DFT results

compound & space group & functional & result \\
\hline
Co2Pd & #139 & r²SCAN & mean atoms-in-molecules (AIM) basin volume for Co 11.0 Å3; mean atoms-in-molecules (AIM) basin volume for Pd 15.0 Å3 \\
Fr3LiPb4 & Cmcm & r²SCAN & mean atoms-in-molecules (AIM) basin volume for Fr 48.9 Å3; mean atoms-in-molecules (AIM) basin volume for Li 4.8 Å3; mean atoms-in-molecules (AIM) basin volume for Pb 51.7 Å3 \\
As2FeK3O6 & #164 & r²SCAN+U & mean atoms-in-molecules (AIM) basin volume for K 18.0 Å3; mean atoms-in-molecules (AIM) basin volume for Fe 7.8 Å3; mean atoms-in-molecules (AIM) basin volume for As 20.1 Å3; mean atoms-in-molecules (AIM) basin volume for O 14.2 Å3 \\
Al2BaGe2Li2 & #166 & r²SCAN & mean atoms-in-molecules (AIM) basin volume for Li 3.6 Å3; mean atoms-in-molecules (AIM) basin volume for Ba 28.6 Å3; mean atoms-in-molecules (AIM) basin volume for Al 16.8 Å3; mean atoms-in-molecules (AIM) basin volume for Ge 38.2 Å3 \\
Ga2Ni9S2 & #119 & r²SCAN & mean atoms-in-molecules (AIM) basin volume for Ni 11.1 Å3; mean atoms-in-molecules (AIM) basin volume for Ga 11.1 Å3; mean atoms-in-molecules (AIM) basin volume for S 16.7 Å3 \\
AuMg2PtSr & #107 & r²SCAN & mean atoms-in-molecules (AIM) basin volume for Sr 19.5 Å3; mean atoms-in-molecules (AIM) basin volume for Mg 7.1 Å3; mean atoms-in-molecules (AIM) basin volume for Pt 40.1 Å3; mean atoms-in-molecules (AIM) basin volume for Au 39.1 Å3 \\
Ge4LaNi9 & #140 & r²SCAN & mean atoms-in-molecules (AIM) basin volume for La 20.2 Å3; mean atoms-in-molecules (AIM) basin volume for Ni 11.8 Å3; mean atoms-in-molecules (AIM) basin volume for Ge 14.1 Å3 \\
C13H14N6O3 & #2 & r²SCAN+rVV10 & mean atoms-in-molecules (AIM) basin volume for C 9.3 Å3; mean atoms-in-molecules (AIM) basin volume for H 6.8 Å3; mean atoms-in-molecules (AIM) basin volume for O 16.0 Å3; mean atoms-in-molecules (AIM) basin volume for N 13.8 Å3 \\
Ac2H2SeTe & #164 & r²SCAN & mean atoms-in-molecules (AIM) basin volume for Ac 24.6 Å3; mean atoms-in-molecules (AIM) basin volume for H 10.0 Å3; mean atoms-in-molecules (AIM) basin volume for Te 40.6 Å3; mean atoms-in-molecules (AIM) basin volume for Se 33.2 Å3 \\
C10H7Cu3I2N2S & C2/m & r²SCAN+rVV10 & mean atoms-in-molecules (AIM) basin volume for Cu 14.3 Å3; mean atoms-in-molecules (AIM) basin volume for C 10.4 Å3; mean atoms-in-molecules (AIM) basin volume for N 13.0 Å3; mean atoms-in-molecules (AIM) basin volume for H 6.2 Å3; mean atoms-in-molecules (AIM) basin volume for S 19.7 Å3; mean atoms-in-molecules (AIM) basin volume for I 44.3 Å3 \\
Hf3TiZn2 & #99 & r²SCAN & mean atoms-in-molecules (AIM) basin volume for Hf 19.0 Å3; mean atoms-in-molecules (AIM) basin volume for Ti 13.2 Å3; mean atoms-in-molecules (AIM) basin volume for Zn 20.1 Å3 \\
CdInRh2 & #225 & r²SCAN & mean atoms-in-molecules (AIM) basin volume for Rh 17.7 Å3; mean atoms-in-molecules (AIM) basin volume for Cd 14.7 Å3; mean atoms-in-molecules (AIM) basin volume for In 15.0 Å3 \\
Ag3Mn4O12Zr & #204 & r²SCAN+U & mean atoms-in-molecules (AIM) basin volume for Ag 14.5 Å3; mean atoms-in-molecules (AIM) basin volume for Mn 7.0 Å3; mean atoms-in-molecules (AIM) basin volume for Zr 10.5 Å3; mean atoms-in-molecules (AIM) basin volume for O 10.4 Å3 \\
Ca2RuF8 & C2/m & r²SCAN & mean atoms-in-molecules (AIM) basin volume for Ca 11.4 Å3; mean atoms-in-molecules (AIM) basin volume for Ru 10.5 Å3; mean atoms-in-molecules (AIM) basin volume for F 14.4 Å3 \\
Ni2RhRu & #8 & r²SCAN & mean atoms-in-molecules (AIM) basin volume for Ni 10.4 Å3; mean atoms-in-molecules (AIM) basin volume for Ru 13.7 Å3; mean atoms-in-molecules (AIM) basin volume for Rh 13.9 Å3 \\
As2Bi2Ca3Pd4 & #164 & r²SCAN & mean atoms-in-molecules (AIM) basin volume for Ca 13.4 Å3; mean atoms-in-molecules (AIM) basin volume for Pd 23.5 Å3; mean atoms-in-molecules (AIM) basin volume for Bi 28.2 Å3; mean atoms-in-molecules (AIM) basin volume for As 25.3 Å3 \\
Sc3CuZn3 & Imm2 & r²SCAN & mean atoms-in-molecules (AIM) basin volume for Sc 12.8 Å3; mean atoms-in-molecules (AIM) basin volume for Cu 19.2 Å3; mean atoms-in-molecules (AIM) basin volume for Zn 22.6 Å3 \\
LaRuSiN & P4/nmm & r²SCAN & mean atoms-in-molecules (AIM) basin volume for La 20.5 Å3; mean atoms-in-molecules (AIM) basin volume for Ru 19.5 Å3; mean atoms-in-molecules (AIM) basin volume for Si 9.3 Å3; mean atoms-in-molecules (AIM) basin volume for N 17.3 Å3 \\
YAlB4 & Cmmm & r²SCAN & mean atoms-in-molecules (AIM) basin volume for Y 12.9 Å3; mean atoms-in-molecules (AIM) basin volume for Al 4.9 Å3; mean atoms-in-molecules (AIM) basin volume for B 10.9 Å3 \\
Pt5Rh4V4 & #87 & r²SCAN & mean atoms-in-molecules (AIM) basin volume for V 9.2 Å3; mean atoms-in-molecules (AIM) basin volume for Rh 15.6 Å3; mean atoms-in-molecules (AIM) basin volume for Pt 17.0 Å3 \\
CaSb4Te7 & #164 & r²SCAN+rVV10 & mean atoms-in-molecules (AIM) basin volume for Ca 14.6 Å3; mean atoms-in-molecules (AIM) basin volume for Sb 25.8 Å3; mean atoms-in-molecules (AIM) basin volume for Te 39.5 Å3 \\
Li4NbO12Ta3 & #146 & r²SCAN & mean atoms-in-molecules (AIM) basin volume for Li 3.1 Å3; mean atoms-in-molecules (AIM) basin volume for Ta 9.1 Å3; mean atoms-in-molecules (AIM) basin volume for Nb 9.0 Å3; mean atoms-in-molecules (AIM) basin volume for O 13.5 Å3 \\
Br8K3Tl5 & #166 & r²SCAN+rVV10 & mean atoms-in-molecules (AIM) basin volume for K 21.8 Å3; mean atoms-in-molecules (AIM) basin volume for Tl 33.2 Å3; mean atoms-in-molecules (AIM) basin volume for Br 42.4 Å3 \\
AgGa3La2 & #69 & r²SCAN & mean atoms-in-molecules (AIM) basin volume for La 23.9 Å3; mean atoms-in-molecules (AIM) basin volume for Ag 25.1 Å3; mean atoms-in-molecules (AIM) basin volume for Ga 24.1 Å3 \\
KCo(SO4)2 & P-1 & r²SCAN+U & mean atoms-in-molecules (AIM) basin volume for K 20.3 Å3; mean atoms-in-molecules (AIM) basin volume for Co 7.5 Å3; mean atoms-in-molecules (AIM) basin volume for S 3.5 Å3; mean atoms-in-molecules (AIM) basin volume for O 15.2 Å3 \\
Ca7SeCl12 & R-3 & r²SCAN+rVV10 & mean atoms-in-molecules (AIM) basin volume for Ca 13.3 Å3; mean atoms-in-molecules (AIM) basin volume for Se 35.8 Å3; mean atoms-in-molecules (AIM) basin volume for Cl 36.0 Å3 \\
CaCo2Si4Y & #38 & r²SCAN & mean atoms-in-molecules (AIM) basin volume for Ca 12.6 Å3; mean atoms-in-molecules (AIM) basin volume for Y 14.7 Å3; mean atoms-in-molecules (AIM) basin volume for Co 15.4 Å3; mean atoms-in-molecules (AIM) basin volume for Si 18.2 Å3 \\
CuMgScZr & #99 & r²SCAN & mean atoms-in-molecules (AIM) basin volume for Sc 12.7 Å3; mean atoms-in-molecules (AIM) basin volume for Mg 8.7 Å3; mean atoms-in-molecules (AIM) basin volume for Zr 31.5 Å3; mean atoms-in-molecules (AIM) basin volume for Cu 26.0 Å3 \\
Ca3Cu2Ga2 & #57 & r²SCAN & mean atoms-in-molecules (AIM) basin volume for Ca 15.4 Å3; mean atoms-in-molecules (AIM) basin volume for Cu 22.7 Å3; mean atoms-in-molecules (AIM) basin volume for Ga 31.1 Å3 \\
Sb2Th & #129 & r²SCAN+rVV10 & mean atoms-in-molecules (AIM) basin volume for Th 23.7 Å3; mean atoms-in-molecules (AIM) basin volume for Sb 32.3 Å3 \\
As4Ba2Pd3Sc & #115 & r²SCAN & mean atoms-in-molecules (AIM) basin volume for Ba 25.2 Å3; mean atoms-in-molecules (AIM) basin volume for Sc 12.2 Å3; mean atoms-in-molecules (AIM) basin volume for Pd 20.9 Å3; mean atoms-in-molecules (AIM) basin volume for As 23.9 Å3 \\
CoSiTm & #62 & r²SCAN & mean atoms-in-molecules (AIM) basin volume for Tm 14.5 Å3; mean atoms-in-molecules (AIM) basin volume for Co 15.2 Å3; mean atoms-in-molecules (AIM) basin volume for Si 18.3 Å3 \\